Computed values

RuPdSi2 [No. 4] was studied in PBEsol, where its Pd-site bond length averaged over the 13 nearest neighbours equals 2.703 Å.

Within PBEsol, tetragonal strontium magnesium tungstate (-0.8% strain applied along the [001] axis) (remark: doubtful) is found to have a hole conductivity effective mass (directional harmonic mean) of 1.869 mₑ.

Within r²SCAN, ordered Hf0.25Zr0.75O2 [No. 115] is found to have a theoretical energy band gap of 4.7 eV.

Within PBEsol, KScSn2O6 [Amm2] is found to have a hole conductivity effective mass (directional harmonic mean) of 1.562 mₑ.

Within SevenNet-l3i5 (machine-learned potential), InGaAl2As2Sb2 [Cc] is found to have a Hill shear modulus of 21.78 GPa, a Young's modulus (Voigt–Reuss–Hill average) of 57.43 GPa, a highest zone-center phonon frequency of the computed cell of 317.8 cm-1 and an energy relative to the ordered Fmm2 structure of 0.910 meV/atom.

SnGe2SiO8 [No. 44] was studied in PBE+D3(BJ), where its hole conductivity effective mass (directional harmonic mean) equals 1.334 mₑ.

Within PBE, CaLaAlO4 [I4mm] is found to have a unit cell dimension a of 3.736 Å, a unit-cell parameter c of 12.37 Å, a ρ_calc of 5.193 g cm⁻³, an average nearest-neighbor distance of 2.067 Å, a shortest O–neighbor distance in the first coordination shell of 1.873 Å and a longest O–neighbour distance in the first coordination sphere of 2.344 Å.

TiCoCuAg [P4mm] was studied in PET-OMat-S (machine-learned potential), where its ΔE_f equals -0.1 eV/atom.

SiC [Amm2] was studied in PBEsol, where its theoretical energy band gap equals 0.2 eV. In experiments on SiC (4H, P63mc), the band gap is 3.26 eV (300 K).

SnC7 [R3] was studied in PET-MAD-S 1.6 (machine-learned potential) (remark: without LO-TO splitting), where its maximum zone-center phonon frequency (no LO-TO splitting) equals 1146 cm-1.

Within PBE, an ultrathin sheet of ordered Sn0.5Ge0.5Se (isotropic in-plane strain of +1.2%) is found to have a strain energy of 1.673 meV/atom and an average in-plane stress (tensile positive) of 0.535 N/m.

Within GW (G0W0@PBE), AlN [P63/mmc] (started as NiAs type) is found to have a theoretical energy band gap of 6.4 eV. In the lab, AlN (wurtzite, P63mc) shows a band gap of 6.2 eV (298 K).

Within PBE, NbReP [No. 62] (cell parameters taken from NbMnP) is found to have a density of states within about 0.4 eV of the Fermi energy of 0.721 states/eV per atom.

CoCu [No. 187] (cell parameters taken from CoPd) was studied in optB88-vdW, where its theoretical energy band gap equals 0.0 eV.

Within rVV10, an ultrathin sheet of tantalum diselenide is found to have a theoretical energy band gap of 0.0 eV.

Within PBE, SrPbTe2 [No. 166] is found to have a ρ_calc of 6.179 g cm⁻³, an average nearest-neighbor distance of 3.321 Å, a unit cell dimension a of 4.706 Å, a unit-cell parameter c of 23.12 Å and a Sr-site bond length averaged over the 6 nearest neighbours of 3.352 Å.